PtPdSi4 (space group P4/mmm, tetragonal), at 10 GPa
functional: DFT (PBEsol)
remark: without LO-TO splitting
top zone-centre optical mode: 450 cm⁻¹

Ba2MgSe2Cl2 (space group I4/mmm, tetragonal)
functional: TASK
harmonic mean of the directional hole effective masses: 0.705 m0